Simulation summary

elementary step *WCl₅ + *AlH₃Cl → *WHCl₅ + *AlH₂Cl on the W(110) surface by harmonic transition-state theory on RPBE//rev-vdW-DF2 (remark: the barrier may be far too high, as the path may not begin at the reactant's lowest pose; only an estimate, as no saddle converged) -> log10 of the forward rate coefficient in s⁻¹ per surface site at 200 °C, for unit coverages of the reactants -11.1, log10 of the forward rate coefficient in s⁻¹ per surface site at 300 °C, for unit coverages of the reactants -7.0, log10 of the forward rate coefficient in s⁻¹ per surface site at 400 °C, for unit coverages of the reactants -4.1
Ta(NH)Br₂*-to-Ta(HBr)NBr* step on an ε-TaN(101̄1) slab terminated by N atoms by harmonic transition-state theory on rev-vdW-DF2 (remark: this method missed its lab check on barriers; only an estimate, as no saddle converged) -> log10 of the forward rate coefficient in s⁻¹ at 200 °C -11.8, log10 of the forward rate coefficient in s⁻¹ at 300 °C -7.3, log10 of the forward rate coefficient in s⁻¹ at 400 °C -4.1, log10(k_−1/s⁻¹), reverse step, T = 300 °C 10.9
Si₂H₆* + Br* → SiH₃SiH₂* + HBr* on Si-terminated tetragonal WSi₂(112) by harmonic transition-state theory on rev-vdW-DF2 (remark: this method missed its lab check on barriers; a lower path, on which other bonds change too, may exist) -> log10 of the forward rate coefficient in s⁻¹ per surface site at 200 °C, for unit coverages of the reactants -0.5, log10 of the forward rate coefficient in s⁻¹ per surface site at 300 °C, for unit coverages of the reactants 1.7, log10 of the forward rate coefficient in s⁻¹ per surface site at 400 °C, for unit coverages of the reactants 3.2, log10 of the site-normalized backward rate constant in s⁻¹ at unit coverages, 300 °C 6.9
N₂_ads → 2 N_ads on Rh(111) (NH precoverage = 7.9 nm⁻²), slab cell with a surface area of 1.01 nm² by harmonic transition-state theory on RPBE//rev-vdW-DF2 (remark: the layer rearranges into a higher form than its reference, and a lower one may exist; the reactant is unbound in this method, so this means little) -> log10 of the forward rate coefficient in s⁻¹ at 200 °C -28.5, log10 of the forward rate coefficient in s⁻¹ at 300 °C -21.4, log10 of the forward rate coefficient in s⁻¹ at 400 °C -16.5
surface reaction Al(C₂H₅)₂_ads → Al(C₂H₅)_ads + C₂H₅_ads on Al₃Ti(110), Al termination by harmonic transition-state theory on r2SCAN+rVV10//rev-vdW-DF2 (remark: the same calculation in rev-vdW-DF2 missed its lab check on barriers; no saddle, as the path falls straight to the products) -> log10 of the forward rate coefficient in s⁻¹ at 200 °C 12.5, log10 of the forward rate coefficient in s⁻¹ at 300 °C 12.5, log10 of the forward rate coefficient in s⁻¹ at 400 °C 12.4, log10 of the site-normalized backward rate constant in s⁻¹ at unit coverages, 300 °C 12.4
AlH₂(CH₂CHCH₂)(a) → AlH(CH₂CHCH₂)(a) + H(a) on IrAl(110)-Al/Ir by harmonic transition-state theory on r2SCAN+rVV10//rev-vdW-DF2 (remark: the same calculation in rev-vdW-DF2 missed its lab check on barriers; a bond is so stretched that an adsorbate may be little more than its pieces) -> log10 of the forward rate coefficient in s⁻¹ at 200 °C 12.1, log10 of the forward rate coefficient in s⁻¹ at 300 °C 12.3, log10 of the forward rate coefficient in s⁻¹ at 400 °C 12.4
the reaction SiCl2CH2CHCH2* → CH2CHCH2* + SiCl2* on Co/Si-terminated CoSi(100) by harmonic transition-state theory on optB88-vdW//rev-vdW-DF2 (remark: the same calculation in rev-vdW-DF2 missed its lab check on barriers) -> log10 of the forward rate coefficient in s⁻¹ at 200 °C 3.4, log10 of the forward rate coefficient in s⁻¹ at 300 °C 5.1, log10 of the forward rate coefficient in s⁻¹ at 400 °C 6.2, log10 of the site-normalized backward rate constant in s⁻¹ at unit coverages, 300 °C 8.9
the reaction Al(C2H5)3* → Al(C2H5)2* + C2H5* on Al/Ni-terminated NiAl(110) precovered with 3.2 C2H5 per nm², 0.94 nm² cell by harmonic transition-state theory on optB88-vdW//rev-vdW-DF2 (remark: the same calculation in rev-vdW-DF2 missed its lab check on clean surfaces' barriers; the saddle has no imaginary mode on a rigid slab; may be too fast, as any rise to the separated fragments isn't counted) -> log10 of the forward rate coefficient in s⁻¹ at 200 °C 10.9, log10 of the forward rate coefficient in s⁻¹ at 300 °C 11.2, log10 of the forward rate coefficient in s⁻¹ at 400 °C 11.4, log10 of the probability of reaction per impinging gas molecule at 300 °C, provided the layer does not block it -0.2
reaction Mo(PhMe)2* → Mo(PhMe)* + PhMe* on Mo(110) by harmonic transition-state theory on RPBE//rev-vdW-DF2 (remark: the path may rise further; only an estimate, as no saddle converged) -> log10 of the forward rate coefficient in s⁻¹ at 200 °C 1.0, log10 of the forward rate coefficient in s⁻¹ at 300 °C 2.9, log10 of the forward rate coefficient in s⁻¹ at 400 °C 4.2, log10 of the site-normalized backward rate constant in s⁻¹ at unit coverages, 300 °C -16.9, log10 of the reactive sticking probability at 300 °C -14.4
the reaction cyclo[C(CH2CH3)(SiI2)CHCHCHCH]* → (EtCp)* + SiI2* on Si-terminated IrSi(011) (axes b < a < c) by harmonic transition-state theory on r2SCAN+rVV10//rev-vdW-DF2 (remark: the same calculation in rev-vdW-DF2 missed its lab check on barriers; a lower path, on which other bonds change too, may exist) -> log10 of the forward rate coefficient in s⁻¹ at 200 °C 1.9, log10 of the forward rate coefficient in s⁻¹ at 300 °C 4.0, log10 of the forward rate coefficient in s⁻¹ at 400 °C 5.5, log10 of the site-normalized backward rate constant in s⁻¹ at unit coverages, 300 °C 3.5
decomposition of adsorbed Co(CO)(NO) to adsorbed Co(NO) and adsorbed CO on the Co(0001) surface by harmonic transition-state theory on RPBE//rev-vdW-DF2 (remark: a ligand is bound by another atom than usual) -> log10 of the forward rate coefficient in s⁻¹ at 200 °C 11.4, log10 of the forward rate coefficient in s⁻¹ at 300 °C 11.7, log10 of the forward rate coefficient in s⁻¹ at 400 °C 12.0, log10 of the site-normalized backward rate constant in s⁻¹ at unit coverages, 300 °C 11.3
CH₂NH* → CH₂* + NH* on the Si-terminated ZrSi₂(021) surface (c < a < b) by harmonic transition-state theory on optB88-vdW//rev-vdW-DF2 (remark: the same calculation in rev-vdW-DF2 missed its lab check on barriers) -> log10 of the forward rate coefficient in s⁻¹ at 200 °C 5.3, log10 of the forward rate coefficient in s⁻¹ at 300 °C 6.7, log10 of the forward rate coefficient in s⁻¹ at 400 °C 7.8, log10 of the site-normalized backward rate constant in s⁻¹ at unit coverages, 300 °C -3.8, log10 of the reactive sticking probability at 300 °C 0.0
HI* → H* + I* on Al-terminated Al₃Ta(110) by harmonic transition-state theory on optB88-vdW//rev-vdW-DF2 (remark: the same calculation in rev-vdW-DF2 missed its lab check on barriers; no saddle, as the path falls straight to the products) -> log10 of the forward rate coefficient in s⁻¹ at 200 °C 13.0, log10 of the forward rate coefficient in s⁻¹ at 300 °C 13.0, log10 of the forward rate coefficient in s⁻¹ at 400 °C 13.0, log10 of the site-normalized backward rate constant in s⁻¹ at unit coverages, 300 °C 1.3, log10 of the reactive sticking probability at 300 °C 0.0
reaction chain-C6* → CCCCC* + C* on Ni/Si-terminated NiSi(111), chain-C6: a chain of bare carbon atoms by harmonic transition-state theory on RPBE//rev-vdW-DF2 (remark: the surface itself rearranges) -> log10 of the forward rate coefficient in s⁻¹ at 200 °C -0.7, log10 of the forward rate coefficient in s⁻¹ at 300 °C 2.0, log10 of the forward rate coefficient in s⁻¹ at 400 °C 3.9, log10 of the site-normalized backward rate constant in s⁻¹ at unit coverages, 300 °C 0.7
SiCl₂I(ads) → SiCl₂(ads) + I(ads) on Si-terminated NbSi₂(101̄2) by harmonic transition-state theory on rev-vdW-DF2 (remark: this method missed its lab check on barriers) -> log10 of the forward rate coefficient in s⁻¹ at 200 °C 11.8, log10 of the forward rate coefficient in s⁻¹ at 300 °C 11.9, log10 of the forward rate coefficient in s⁻¹ at 400 °C 12.0, log10 of the site-normalized backward rate constant in s⁻¹ at unit coverages, 300 °C 8.1
the reaction AlClI2* → AlClI* + I* on Al/Co-terminated CoAl(110) by harmonic transition-state theory on r2SCAN+rVV10//rev-vdW-DF2 (remark: the same calculation in rev-vdW-DF2 missed its lab check on barriers; an adsorbate has partly split; the slab's lower magnetic state isn't used) -> log10 of the forward rate coefficient in s⁻¹ at 200 °C 10.2, log10 of the forward rate coefficient in s⁻¹ at 300 °C 10.6, log10 of the forward rate coefficient in s⁻¹ at 400 °C 10.9
reaction (MeCp)* → cyclo[C(CH2)CHCHCHCH]* + H* on Pt(111) by harmonic transition-state theory on rev-vdW-DF2 (remark: this method missed its lab check on barriers) -> log10 of the forward rate coefficient in s⁻¹ at 200 °C 6.5, log10 of the forward rate coefficient in s⁻¹ at 300 °C 7.7, log10 of the forward rate coefficient in s⁻¹ at 400 °C 8.6, log10 of the site-normalized backward rate constant in s⁻¹ at unit coverages, 300 °C 3.8
reaction tmm* + O* → CH2C(CH)CH2* + OH* on Ru(10-15), tmm: trimethylenemethane by harmonic transition-state theory on RPBE//rev-vdW-DF2 -> log10 of the forward rate coefficient in s⁻¹ per surface site at 200 °C, for unit coverages of the reactants -5.9, log10 of the forward rate coefficient in s⁻¹ per surface site at 300 °C, for unit coverages of the reactants -2.5, log10 of the forward rate coefficient in s⁻¹ per surface site at 400 °C, for unit coverages of the reactants -0.2, log10 of the site-normalized backward rate constant in s⁻¹ at unit coverages, 300 °C -1.3
reaction CH₃CHC(O)CCHCHC* + O* → CH₃CC(O)CCHCHC* + OH* on the Ir(111) surface by harmonic transition-state theory on optB88-vdW//rev-vdW-DF2 (remark: the same calculation in rev-vdW-DF2 missed its lab check on barriers) -> log10 of the forward rate coefficient in s⁻¹ per surface site at 200 °C, for unit coverages of the reactants 0.2, log10 of the forward rate coefficient in s⁻¹ per surface site at 300 °C, for unit coverages of the reactants 2.5, log10 of the forward rate coefficient in s⁻¹ per surface site at 400 °C, for unit coverages of the reactants 4.1, log10 of the site-normalized backward rate constant in s⁻¹ at unit coverages, 300 °C 4.7
reaction N2* → 2 N* on Si-terminated C54-TiSi2(111) by harmonic transition-state theory on optB88-vdW//rev-vdW-DF2 (remark: the same calculation in rev-vdW-DF2 missed its lab check on barriers) -> log10 of the forward rate coefficient in s⁻¹ at 200 °C 4.2, log10 of the forward rate coefficient in s⁻¹ at 300 °C 5.5, log10 of the forward rate coefficient in s⁻¹ at 400 °C 6.4, log10 of the site-normalized backward rate constant in s⁻¹ at unit coverages, 300 °C -12.5, log10 of the reactive sticking probability at 300 °C -7.2
surface reaction MoO₂(NH)Cl₂(ads) → MoO₂(NH)Cl(ads) + Cl(ads) on the Mo/N-terminated (001) plane of β-Mo₂N by harmonic transition-state theory on RPBE//rev-vdW-DF2 -> log10 of the forward rate coefficient in s⁻¹ at 200 °C 12.3, log10 of the forward rate coefficient in s⁻¹ at 300 °C 12.5, log10 of the forward rate coefficient in s⁻¹ at 400 °C 12.6
Al(CH₃)₂ClI* + Cu* → Al(CH₃)ClI* + Cu(CH₃)* on Al-terminated θ-CuAl₂(001) by harmonic transition-state theory on RPBE//rev-vdW-DF2 (remark: the surface itself rearranges; the path may rise further; only an estimate, as no saddle converged) -> log10 of the forward rate coefficient in s⁻¹ per surface site at 200 °C, for unit coverages of the reactants 7.6, log10 of the forward rate coefficient in s⁻¹ per surface site at 300 °C, for unit coverages of the reactants 8.4, log10 of the forward rate coefficient in s⁻¹ per surface site at 400 °C, for unit coverages of the reactants 8.9
reaction Ti(N(CH3)2)3(NH2)(Cp)* + H* → Ti(N(CH3)2)2(NH2)(Cp)* + HN(CH3)2* on N/Ti-terminated TiN(100) by harmonic transition-state theory on r2SCAN+rVV10//rev-vdW-DF2 (remark: the same calculation in rev-vdW-DF2 missed its lab check on barriers; the saddle is only one stage's, and another may be higher; DFT didn't follow the whole path) -> log10 of the forward rate coefficient in s⁻¹ per surface site at 200 °C, for unit coverages of the reactants 1.2, log10 of the forward rate coefficient in s⁻¹ per surface site at 300 °C, for unit coverages of the reactants 3.3, log10 of the forward rate coefficient in s⁻¹ per surface site at 400 °C, for unit coverages of the reactants 4.8, log10 of the site-normalized backward rate constant in s⁻¹ at unit coverages, 300 °C -12.1
reaction TaH2Cp2* → TaH2(Cp)* + (Cp)* on Si-terminated TaSi2(10-12) by harmonic transition-state theory on optB88-vdW//rev-vdW-DF2 (remark: the same calculation in rev-vdW-DF2 missed its lab check on barriers; the barrier may be far too high, as the path may not begin at the reactant's lowest pose) -> log10 of the forward rate coefficient in s⁻¹ at 200 °C 0.7, log10 of the forward rate coefficient in s⁻¹ at 300 °C 2.9, log10 of the forward rate coefficient in s⁻¹ at 400 °C 4.4
the reaction AlH2I* → AlH2* + I* on Al-terminated γ-TiAl(110) by harmonic transition-state theory on RPBE//rev-vdW-DF2 (remark: a bond is so stretched that an adsorbate may be little more than its pieces) -> log10 of the forward rate coefficient in s⁻¹ at 200 °C 9.1, log10 of the forward rate coefficient in s⁻¹ at 300 °C 9.7, log10 of the forward rate coefficient in s⁻¹ at 400 °C 10.2
dissociation of adsorbed SiHI₂ into adsorbed SiHI and I on Mo/Si-terminated tetragonal MoSi₂(110) by harmonic transition-state theory on r2SCAN+rVV10//rev-vdW-DF2 (remark: the same calculation in rev-vdW-DF2 missed its lab check on barriers) -> log10 of the forward rate coefficient in s⁻¹ at 200 °C 10.3, log10 of the forward rate coefficient in s⁻¹ at 300 °C 10.7, log10 of the forward rate coefficient in s⁻¹ at 400 °C 11.1, log10 of the site-normalized backward rate constant in s⁻¹ at unit coverages, 300 °C 11.3
the reaction Ru(PF3)4* → Ru(PF3)3* + PF3* on Ru/Si-terminated CsCl-type RuSi(110) by harmonic transition-state theory on optB88-vdW//rev-vdW-DF2 (remark: the same calculation in rev-vdW-DF2 missed its lab check on barriers; the saddle has no imaginary mode on a rigid slab) -> log10 of the forward rate coefficient in s⁻¹ at 200 °C 12.3, log10 of the forward rate coefficient in s⁻¹ at 300 °C 12.3, log10 of the forward rate coefficient in s⁻¹ at 400 °C 12.3, log10 of the site-normalized backward rate constant in s⁻¹ at unit coverages, 300 °C -2.3
the reaction ring-C6* → chain-C6* on Al/Rh-terminated RhAl(110), chain-C6: a chain of bare carbon atoms, ring-C6: a ring of bare carbon atoms by harmonic transition-state theory on rev-vdW-DF2 (remark: this method missed its lab check on barriers) -> log10 of the forward rate coefficient in s⁻¹ at 200 °C 8.5, log10 of the forward rate coefficient in s⁻¹ at 300 °C 9.4, log10 of the forward rate coefficient in s⁻¹ at 400 °C 10.0, log10(k_−1/s⁻¹), reverse step, T = 300 °C -5.1
Langmuir–Hinshelwood step HCl* + O* → OH* + Cl* on Al-terminated RuAl(100) by harmonic transition-state theory on r2SCAN+rVV10//rev-vdW-DF2 (remark: the same calculation in rev-vdW-DF2 missed its lab check on barriers) -> log10 of the forward rate coefficient in s⁻¹ per surface site at 200 °C, for unit coverages of the reactants 12.0, log10 of the forward rate coefficient in s⁻¹ per surface site at 300 °C, for unit coverages of the reactants 12.2, log10 of the forward rate coefficient in s⁻¹ per surface site at 400 °C, for unit coverages of the reactants 12.4, log10 of the site-normalized backward rate constant in s⁻¹ at unit coverages, 300 °C -3.7
bond scission in SiCl₂* yielding SiCl* + Cl* on Si-terminated TiSi(210) (axes chosen so that b < c < a) by harmonic transition-state theory on RPBE//rev-vdW-DF2 -> log10 of the forward rate coefficient in s⁻¹ at 200 °C 11.1, log10 of the forward rate coefficient in s⁻¹ at 300 °C 11.4, log10 of the forward rate coefficient in s⁻¹ at 400 °C 11.6, log10 of the site-normalized backward rate constant in s⁻¹ at unit coverages, 300 °C 10.4, log10 of the reactive sticking probability at 300 °C 0.0